When SnS (Pnma) is measured, the cohesive energy is 682 kJ/mol (heats of formation). When SnS (herzenbergite, Pnma) is measured, the density is 5.22 g/cm³. Calculations on SnS (space group P-43m) with r2SCAN+rVV10 yield a density of 4.91 g/cm³, an energy above competing phases of 80 meV/atom and a cohesive energy of 3.71 eV/atom.
Calculations on HgGa2Te2 (space group P-6m2) with HSE06 hybrid DFT yield a theoretical least direct gap of 1.50 eV.
Calculations on Ba2Si3O6(TeO3)2 (space group P213) with r2SCAN meta-GGA yield a volume of 14.1 Å³/atom.
Calculations on a (001)-oriented surface of cobalt(II) telluride (CoTe) (space group P4/nmm) with r2SCAN meta-GGA yield a work function of 4.56 eV.
Calculations on V3CoBe3B2 (space group P-62m) with r2SCAN meta-GGA yield a theoretical band gap of 0.00 eV.
Calculations on ordered Mg0.8Zn0.2Se0.2S0.8 (space group R3m) with HSE06 hybrid DFT yield an energy of formation of -1.43 eV/atom.
With r2SCAN+rVV10, we obtain for K2GeSb2 (space group Ibam) a net moment of 0.00 μB/atom.
With r2SCAN meta-GGA, we obtain for ZrCu6Ga6 (space group Immm) an energy of formation of -0.27 eV/atom.
With Boltzmann equation in PET-MAD, on a structure that the potential relaxed and DFT didn't, we obtain for Li2HgSiTe4 (space group I-42m) (temperature: 300) a share of the lattice thermal conductivity that is tunnelling between modes at 300 K by the Boltzmann equation in a learned potential of 2.93 %, a share of the heat-carrying phonons' scattering that is by four-phonon collisions at 300 K by the Boltzmann equation in a learned potential of 16.6 %, a free path beyond which half of the heat is carried at 300 K by the Boltzmann equation in a learned potential of 66.5 nm, a lattice thermal conductivity along a at 300 K by the Boltzmann equation in a learned potential of 2.37 W/(m K), a lattice thermal conductivity along b at 300 K by the Boltzmann equation in a learned potential of 2.37 W/(m K) and a lattice thermal conductivity along c at 300 K by the Boltzmann equation in a learned potential of 1.78 W/(m K).
Calculations on LiSbO2 (space group P21/c) (gap: G0W0) with the Bethe-Salpeter equation (on r2SCAN's bands) yield a binding energy of the lowest singlet exciton by the Bethe-Salpeter equation of 0.797 eV, a height of the first bright exciton above the lowest singlet of 0.000 meV, a separation of the lowest singlet from the first that isn't dark of 0.000 meV, a total oscillator strength of the first bright exciton of 3.12 per nm³, a best-polarised oscillator strength of the first bright exciton of 9.3 per nm³ and a height of the lowest singlet exciton above the lowest triplet of 569.0 meV.
With HSE06, on the structure from r2SCAN, we obtain for Gd4Al4O11 (space group Pm) an electronic permittivity in HSE06 of 4.83.
With r2SCAN meta-GGA, we obtain for the MgMo2N2S2 (0001) surface (space group P-3m1) a surface energy of 0.04 J/m2.
Calculations on Be2B2O5 (space group Cmc21) with r2SCAN meta-GGA yield a net moment of 0.00 μB/atom.
Calculations on Li3NbO4 (space group I-43m) with HSE06 hybrid DFT yield a theoretical band gap of 5.50 eV.
Calculations on Ti2Cu2B3 (space group Cmcm) with r2SCAN meta-GGA yield a shear modulus of 148 GPa and a Young's modulus of 358 GPa.
With r2SCAN meta-GGA, we obtain for ZnSc8Ti9N18 (space group P-31m) a bulk modulus of 251 GPa.
Calculations on NaYSnTe3 (space group Imm2) (temperature: 600, bands: hse06, carriers: holes, doping: 19) with AMSET without the carriers' screening of phonons (r2SCAN's bands fitted to HSE06's, with spin-orbit coupling) yield a Seebeck coefficient with 10¹⁹ holes per cm³ at 600 K by AMSET of 375 μV/K, a peak power factor with holes at 600 K by AMSET of 16.7 μW/(cm K²), a peak power factor with holes at 600 K by AMSET along the best axis of 46.4 μW/(cm K²), a ratio of the best axis's peak power factor with holes at 600 K by AMSET to the worst axis's at that doping of 30.5 and a peak figure of merit with holes at 600 K for an assumed lattice of 0.53.
With r2SCAN meta-GGA, we obtain for Y2Re3Ru (space group P63/mmc) a density of 12.64 g/cm³, an energy above competing phases of 3 meV/atom, a cohesive energy of 6.45 eV/atom and a states at Fermi level of 1.03 per eV per atom.
With anisotropic Eliashberg theory in r2SCAN, we obtain for hcp Al (space group P63/mmc) a superconducting temperature by anisotropic Eliashberg theory in r2SCAN, with any correction for spin-orbit coupling of 0.8 K.
With r2SCAN meta-GGA, we obtain for the (0001) surface of CuZnS2 (space group P3m1) a surface energy of 0.55 J/m2.
With r2SCAN, harmonic, we obtain for tricobalt phosphide (Co3P) (space group P4/nmm) a lowest optical phonon at Γ (negative if imaginary) by r2SCAN of 43 cm⁻¹, a highest phonon at Γ without the LO shift by r2SCAN of 448 cm⁻¹, a lowest phonon among the waves that double the cell (negative if imaginary) by r2SCAN of 22 cm⁻¹, a most imaginary phonon (negative, or 0 if there is none) by r2SCAN of 0 cm⁻¹, a top of the phonon spectrum by r2SCAN of 448 cm⁻¹ and a mean phonon frequency by r2SCAN of 265 cm⁻¹.
Calculations on Bi12PtIr15Sb5S15 (space group R3) with r2SCAN+rVV10 yield an energy of formation of -0.40 eV/atom.
With r2SCAN meta-GGA, we obtain for ZnGeN2 (space group I-42d) an electronic permittivity by r2SCAN of 5.62.
Calculations on BaWO3F2 (space group P21) with r2SCAN meta-GGA yield an electronic permittivity of 3.07, a lowest optical vibration at Γ of 65 cm⁻¹ and a highest vibration at Γ, with the longitudinal shift of 973 cm⁻¹.
Calculations on AgAuSiSe3 (space group Cc) with r2SCAN+rVV10 yield a density of 6.66 g/cm³, an energy above competing phases of 31 meV/atom and a cohesive energy of 3.60 eV/atom.
Calculations on Cu37Ga9Si6 (space group R3m) (wavelength: 633, thickness: 10) with DFT (PBEsol) yield a yellowness b* of 4, a chroma C* of 4, a share of sunlight that a flat surface absorbs of 30 %, a transmittance of daylight through a film 10 nm thick of 18 %, a width of the hyperbolic range of photon energy of 0.00 eV and a contrast of the reflectance between polarisations at 633 nm of 2 points.
With HSE06 hybrid DFT, we obtain for Pd3SnO8 (space group P2/m) a theoretical least direct gap of 2.31 eV.
Calculations on LiMg2Be8AlN8 (space group C2/m) with HSE06 hybrid DFT yield an energy of formation of -1.12 eV/atom.
With r2SCAN meta-GGA, we obtain for cadmium metavanadate (CdV2O6) (space group C2/m) a bulk modulus of 39 GPa.
Calculations on ZnMn2WN4 (space group I-42m) with HSE06 hybrid DFT yield a largest atomic moment of 3.92 μB, a magnetisation of 0.00 T and a lead of parallel spins over the best other order of -198 meV per magnetic atom.
With Boltzmann equation in PET-MAD, on a structure that the potential relaxed and DFT didn't, we obtain for B4AsP3 (space group P-43m) (temperature: 300) a mean lattice thermal conductivity at 300 K by the Boltzmann equation in a learned potential of 345.89 W/(m K), a lattice thermal conductivity in its best direction at 300 K by the Boltzmann equation in a learned potential of 345.89 W/(m K), a lattice thermal conductivity in its worst direction at 300 K by the Boltzmann equation in a learned potential of 345.89 W/(m K), a ratio of the best direction's lattice thermal conductivity to the worst's at 300 K by the Boltzmann equation in a learned potential of 1.00, a mean lattice thermal conductivity with one isotope of each element at 300 K by the Boltzmann equation in a learned potential of 362.82 W/(m K) and a mean width of the phonons, as a share of their frequency, at 300 K by the Boltzmann equation in a learned potential of 0.15 %.
With r2SCAN meta-GGA, we obtain for MgSiSe3 (space group Cm) a shear modulus of 14 GPa and a Young's modulus of 36 GPa.